Simulation summary

Formula & Symmetry & System & Theory & Remark & Result & observed \\
\hline
rhombohedral IrPb & R$\bar{3}$m, rhombohedral & - & PBEsol & - & lowest ω$_{opt}$(Γ) (< 0 if imaginary) 90.74 cm^-1 & - \\
cubic HfSiO$_{4}$ & F$\bar{4}$3m, cubic & +2% biaxial strain in the (111) plane, other dimensions held & PBE & - & lowest ω$_{opt}$(Γ) (< 0 if imaginary) 120.5 cm^-1; mean high-frequency relative permittivity 2.243 & unstrained HfSiO4 (phase not stated): electronic permittivity 3.8 \\
InBiSTe$_{2}$ & - & 2D sheet & PBEsol & - & lowest ω$_{opt}$(Γ) (< 0 if imaginary) 21.33 cm^-1 & - \\
tetragonal ordered BaHf$_{0.5}$Zr$_{0.5}$O$_{3}$ & P4/mmm, tetragonal & - & PBEsol & - & lowest ω$_{opt}$(Γ) (< 0 if imaginary) 80.20 cm^-1; mean high-frequency relative permittivity 4.830; n$_{avg}$ (long-wavelength limit, mean over directions) 2.198; birefringence Δn (n$_{e}$ − n$_{o}$) -0.001 & - \\
Cd2Ge & Fm-3m & - & PET-OMat-S (machine-learned potential) & - & lowest ω$_{opt}$(Γ) (< 0 if imaginary) 82.75 cm^-1 & - \\
hexagonal WSi$_{2}$ & P6$_{2}$22, hexagonal & -4.5% biaxial strain in the (0001) plane & revPBE & - & lowest ω$_{opt}$(Γ) (< 0 if imaginary) 150.1 cm^-1 & - \\
trigonal Sn$_{4}$Si$_{3}$C & P3m1, trigonal & - & SevenNet-l3i5 (machine-learned potential) & - & lowest ω$_{opt}$(Γ) (< 0 if imaginary) 45.03 cm^-1 & - \\
tetragonal NaAgO & I4/mmm, tetragonal & started as I4/mmm & PBEsol & - & lowest ω$_{opt}$(Γ) (< 0 if imaginary) 55.95 cm^-1; mean high-frequency relative permittivity 4.670; n$_{avg}$ (long-wavelength limit, mean over directions) 2.161 & - \\
PbTaNb2O6 & Amm2 & - & MACE-MPA-0 (machine-learned potential) & - & lowest ω$_{opt}$(Γ) (< 0 if imaginary) 33.05 cm^-1 & - \\
Fe3Pt2Pd3Mn4 & P2/m & - & PET-OMat-S (machine-learned potential) & not the ground state & lowest ω$_{opt}$(Γ) (< 0 if imaginary) 65.42 cm^-1 & - \\
hexagonal-diamond Ge & P6$_{3}$/mmc, hexagonal & at 4.5 GPa & Tersoff (force field) & - & lowest ω$_{opt}$(Γ) (< 0 if imaginary) 112.0 cm^-1 & - \\
ZrTiNbN3 & P3m1 & - & PET-OMat-S (machine-learned potential) & - & lowest ω$_{opt}$(Γ) (< 0 if imaginary) 130.3 cm^-1 & - \\
orthorhombic ordered In$_{0.25}$Ga$_{0.75}$Sb & Amm2, orthorhombic & - & PBE & - & lowest ω$_{opt}$(Γ) (< 0 if imaginary) 34.08 cm^-1 & - \\
trigonal ordered Ge$_{0.25}$Si$_{0.75}$ & P3m1, trigonal & - & rSCAN & - & lowest ω$_{opt}$(Γ) (< 0 if imaginary) 94.39 cm^-1 & - \\
rhombohedral Sb & R-3m & -1.5% biaxial strain in the (0001) plane, other dimensions held & PET-OMAD-S (machine-learned potential) & - & lowest ω$_{opt}$(Γ) (< 0 if imaginary) 94.74 cm^-1 & - \\
PtS2 & P-3m1 & +1% biaxial strain in the (0001) plane & PET-MAD-S 1.6+D3(BJ) (machine-learned potential) & doubtful: it relaxed to a cell whose proportions differ from the given one's by over 8% & lowest ω$_{opt}$(Γ) (< 0 if imaginary) 302.7 cm^-1 & - \\
tetragonal PbAl$_{2}$HfO$_{6}$ & I$\bar{4}$2m, tetragonal & - & MACE-MPA-0 (machine-learned potential) & - & lowest ω$_{opt}$(Γ) (< 0 if imaginary) -212.4 cm^-1 & - \\
monoclinic ordered PtGe$_{0.25}$Si$_{0.75}$ & Pm, monoclinic & - & PET-MAD-S 1.6 (machine-learned potential) & - & lowest ω$_{opt}$(Γ) (< 0 if imaginary) -26.46 cm^-1 & - \\
cubic NdS & Fm$\bar{3}$m, cubic & -1.2% uniaxial strain along [001] & CHGNet 0.3.0 (machine-learned potential) & - & lowest ω$_{opt}$(Γ) (< 0 if imaginary) 188.1 cm^-1 & - \\
rock salt ZrN & Fm$\bar{3}$m, cubic & +1.5% biaxial strain in the (110) plane & SevenNet-l3i5 (machine-learned potential) & - & lowest ω$_{opt}$(Γ) (< 0 if imaginary) 411.2 cm^-1 & - \\
tetradymite-type Sb$_{2}$SeTe$_{2}$ & - & +1.6% biaxial strain in the (0001) plane, other dimensions held & PET-OMAD-S+D3(BJ) (machine-learned potential) & - & lowest ω$_{opt}$(Γ) (< 0 if imaginary) 50.21 cm^-1 & - \\
rhombohedral VCo$_{2}$AlO$_{6}$ & R3, rhombohedral & - & MACE-MPA-0 (machine-learned potential) & - & lowest ω$_{opt}$(Γ) (< 0 if imaginary) 30.66 cm^-1 & - \\
CaCd2As2 & P-3m1 & -1.5% biaxial strain in the (0001) plane, other dimensions held & PBE & - & lowest ω$_{opt}$(Γ) (< 0 if imaginary) 65.37 cm^-1 & - \\
alpha-quartz SiO2 & P3221 & -1% biaxial strain in the (0001) plane & non-SCC DFTB (tight binding) & - & lowest ω$_{opt}$(Γ) (< 0 if imaginary) 115.9 cm^-1 & - \\